Simulation summary

## silicon–carbon bond cleavage by HF under aqueous conditions for SiC or SiCO modeled as the cluster Si(OH)3-CH2SiH3, 1 further explicit water, etchant at 1 mol/L, dissociative path
B3LYP-D4/C-PCM results
remark: this method missed its lab check
Gibbs energy rise at 25 °C (between the two points that set ωB97M-V's barrier): 166.4 kJ/mol

## oxidation by aqueous H2SO5 of the Si–Si bond in silicon modeled as a Si(SiH3)2(OH)–SiH3 cluster, 3 more explicit waters, c(etchant) = 1 mol/L, etchant preassembled, oxidation in multiple steps
B3LYP-D4/C-PCM results
remark: this method missed its lab check
Gibbs energy rise at 25 °C (between the two points that set ωB97M-V's barrier): 85.8 kJ/mol

## Si-N bond-breaking reaction in wet etching of silicon nitride by aqueous F⁻ (cluster model Si(NH2)2F-NHSiH3), with 3 extra explicit water molecules and 1 M etchant, via an associative route
B3LYP-D4/C-PCM results
remark: this method missed its lab check; ωB97M-V's Si-N barriers are far below those from measured etch rates
Gibbs energy rise at 25 °C (between the two points that set ωB97M-V's barrier): 78.2 kJ/mol

## B–O bond cleavage in B(OH)2-OB(OH)2 (a cluster model of B2O3) by HF together with H3O⁺ in aqueous solution, associative reaction path, 1 M etchant as a preformed complex, 3 added explicit waters
B3LYP-D4/C-PCM results
remark: this method missed its lab check
Gibbs energy rise at 25 °C (between the two points that set ωB97M-V's barrier): 50.1 kJ/mol

## the aqueous cleavage of the Si-N bond of Si(NH2)2(OH)-N(SiH3)2 (a cluster model of silicon nitride) by water, 3 further explicit waters, in pure water, associative path
B3LYP-D4/C-PCM results
remark: this method missed its lab check; probably overstates the barrier, as another protonated group would leave first; ωB97M-V's Si-N barriers are far below those from measured etch rates
Gibbs energy rise at 25 °C (between the two points that set ωB97M-V's barrier): 77.1 kJ/mol

## Ge-Ge bond-breaking attack of HF2⁻(aq) on the GeH2(OH)-GeH3 cluster model of germanium, 1 M etchant, +3 explicit H2O, direct reaction, no adduct formed
B3LYP-D4/C-PCM results
remark: this method missed its lab check; the vibrations don't confirm a saddle; ωB97M-V's barriers for Ge and SiGe are far above those from measured etch rates
Gibbs energy rise at 25 °C (between the two points that set ωB97M-V's barrier): 143.0 kJ/mol

## Si–C bond scission by water in the low-k SiOCH cluster model Si(OH)3–CH3 under aqueous conditions, 3 additional explicit water molecules, pure water, associative mechanism
B3LYP-D4/C-PCM results
remark: this method missed its lab check
Gibbs energy rise at 25 °C (between the two points that set ωB97M-V's barrier): 223.0 kJ/mol

## the aqueous cleavage of the Si-H bond of SiH(SiH3)2-H (a cluster model of silicon) by water (helped by NH3), 3 further explicit waters, etchant at 1 mol/L, associative path
B3LYP-D4/C-PCM results
remark: this method missed its lab check
Gibbs energy rise at 25 °C (between the two points that set ωB97M-V's barrier): 100.9 kJ/mol

## the aqueous cleavage of the Ge-Si bond of Ge(OSiH3)3-SiH3 (a cluster model of SiGe under its native oxide) by OH⁻, 3 further explicit waters, etchant at 1 mol/L, associative path
B3LYP-D4/C-PCM results
remark: this method missed its lab check; ωB97M-V's barriers for Ge and SiGe are far above those from measured etch rates
Gibbs energy rise at 25 °C (between the two points that set ωB97M-V's barrier): 118.1 kJ/mol

## aqueous reaction Si(OH)2NH(SiH2NH)3 (ring cluster model of silicon nitride) + H3O⁺ with acid hydrolysis of the Si–N bond at Si(OH)2-NH, with 3 extra explicit water molecules and 1 M etchant, via an associative route
B3LYP-D4/C-PCM results
remark: this method missed its lab check; ωB97M-V's Si-N barriers are far below those from measured etch rates
Gibbs energy rise at 25 °C (between the two points that set ωB97M-V's barrier): 48.1 kJ/mol

## H3PO4-induced aluminum–nitrogen bond cleavage in [Al(OH)3–NH2]⁻(aq) (a molecular model of AlN under basic conditions), with 3 extra explicit water molecules and 1 M etchant, route where the new group first attaches to the metal
B3LYP-D4/C-PCM results
remark: this method missed its lab check; the metal has fewer neighbors than in many solids, so may react far more easily than its film; the metal may hold too few waters; ωB97M-V's barriers on metals are below measured ones
Gibbs energy rise at 25 °C (between the two points that set ωB97M-V's barrier): 21.5 kJ/mol

## the aqueous oxidation of the Si-Sn bond of Si(OH)3-SnH3 (a cluster model of SiGeSn) by HO2⁻, 3 further explicit waters, etchant at 1 mol/L, multistep oxidation
B3LYP-D4/C-PCM results
remark: this method missed its lab check
Gibbs energy rise at 25 °C (between the two points that set ωB97M-V's barrier): 52.4 kJ/mol

## aqueous cleavage of the B-N bond of B(OH)2-NHBH2 (a cluster model of boron nitride) by OH⁻, with 3 extra explicit water molecules and 1 M etchant, via an associative route
B3LYP-D4/C-PCM results
remark: this method missed its lab check
Gibbs energy rise at 25 °C (between the two points that set ωB97M-V's barrier): 73.9 kJ/mol

## Si-Si bond cleavage in Si(OH)3-SiH3 (a cluster model of silicon) by OH⁻ in aqueous solution, with 3 extra explicit water molecules and 1 M etchant, via an associative route
B3LYP-D4/C-PCM results
remark: this method missed its lab check
Gibbs energy rise at 25 °C (between the two points that set ωB97M-V's barrier): 63.4 kJ/mol

## Al–O bond cleavage in the Al silicate cluster model [Al(OH)3-OSi(OH)3]⁻ by OH⁻ in aqueous solution, 1 M etchant, +3 explicit H2O, hydrolytic cleavage
B3LYP-D4/C-PCM results
remark: this method missed its lab check; continuum solvation is poor at so high a charge; the metal has fewer neighbors than in many solids, so may react far more easily than its film; the metal may hold too few waters; ωB97M-V's barriers on metals are below measured ones; forms with a further bridge, which can be much lower, were left out
Gibbs energy rise at 25 °C (between the two points that set ωB97M-V's barrier): 51.6 kJ/mol

## aqueous cleavage of the Si-O bond of Si(SiH3)3-OH (a cluster model of silicon) by HF2⁻, with 3 extra explicit water molecules and 1 M etchant, via an associative route
B3LYP-D4/C-PCM results
remark: this method missed its lab check
Gibbs energy rise at 25 °C (between the two points that set ωB97M-V's barrier): 65.8 kJ/mol

## F⁻ attack on a Zr(OH)3-OZr(OH)3 cluster representing ZrO2 with Zr–O bond rupture in aqueous medium, with 3 extra explicit water molecules and 1 M etchant, route where the new group first attaches to the metal
B3LYP-D4/C-PCM results
remark: this method missed its lab check; the metal has fewer neighbors than in many solids, so may react far more easily than its film; the metal may hold too few waters; ωB97M-V's barriers on metals are below measured ones; forms with a further bridge, which can be much lower, were left out
Gibbs energy rise at 25 °C (between the two points that set ωB97M-V's barrier): 50.6 kJ/mol

## H3O⁺-mediated Ga–As bond hydrolysis in GaCl2(H2O)–AsH2 (GaAs cluster model) in aqueous solution, 1 M etchant, +3 explicit H2O, hydrolytic cleavage
B3LYP-D4/C-PCM results
remark: this method missed its lab check; the metal has fewer neighbors than in many solids, so may react far more easily than its film; the metal may hold too few waters; ωB97M-V's barriers on metals are below measured ones
Gibbs energy rise at 25 °C (between the two points that set ωB97M-V's barrier): 50.8 kJ/mol

## Si–H bond scission by HF(aq) in the Si(GeH3)2(SiH3)–H cluster model of SiGe, with 3 extra explicit water molecules and 1 M etchant, via an associative route
B3LYP-D4/C-PCM results
remark: this method missed its lab check
Gibbs energy rise at 25 °C (between the two points that set ωB97M-V's barrier): 102.0 kJ/mol

## the aqueous cleavage of the Ge-O bond of Ge(OH)3-OGeH3 (a cluster model of GeO2) by F⁻, 3 further explicit waters, etchant at 1 mol/L, associative path
B3LYP-D4/C-PCM results
remark: this method missed its lab check
Gibbs energy rise at 25 °C (between the two points that set ωB97M-V's barrier): 71.0 kJ/mol

## Ge-Ge bond-breaking attack of OH⁻(aq) on the GeH2F-GeH3 cluster model of germanium, with 3 extra explicit water molecules and 1 M etchant, via an associative route
B3LYP-D4/C-PCM results
remark: this method missed its lab check; ωB97M-V's barriers for Ge and SiGe are far above those from measured etch rates
Gibbs energy rise at 25 °C (between the two points that set ωB97M-V's barrier): 79.7 kJ/mol

## the aqueous cleavage of the Si-Si bond of SiH(GeH3)2-SiH3 (a cluster model of SiGe) by OH⁻, 3 further explicit waters, etchant at 1 mol/L, associative path
B3LYP-D4/C-PCM results
remark: this method missed its lab check
Gibbs energy rise at 25 °C (between the two points that set ωB97M-V's barrier): 83.1 kJ/mol

## reaction of H3PO4 with the arsenic-doped oxide model cluster SiF3-OAs(OH)2 in water that breaks the Si–O bond, with 3 extra explicit water molecules and 1 M etchant, via an associative route
B3LYP-D4/C-PCM results
remark: this method missed its lab check
Gibbs energy rise at 25 °C (between the two points that set ωB97M-V's barrier): 34.0 kJ/mol

## the aqueous cleavage of the Si-O bond of Si(OH)3-OAs(OH)2 (a cluster model of arsenic-doped oxide) by water (helped by H3PO4), 3 further explicit waters, etchant at 1 mol/L, associative path
B3LYP-D4/C-PCM results
remark: this method missed its lab check
Gibbs energy rise at 25 °C (between the two points that set ωB97M-V's barrier): 62.6 kJ/mol